Task: estimate the HSE06 hybrid DFT result for trigonal Ga₃InP₃Sb (P3m1, trigonal) ((11-20) plane strained biaxially by +1.6%).
Answer: calculated bandgap energy 0.23 eV

Task: estimate the HSE06 hybrid DFT result for trigonal Sn₅Ge₄Si₃ (P3m1, trigonal).
Answer: calculated bandgap energy 0.00 eV

Q: What does r²SCAN+rVV10 give for ZnC2N2S2 (C2/m)?
A: The calculated bandgap energy is 3.63 eV.

Task: estimate the HSE06 hybrid DFT result for tetragonal Rh₄CuCoTi₆ (I4/mmm, tetragonal).
Answer: calculated bandgap energy 0.00 eV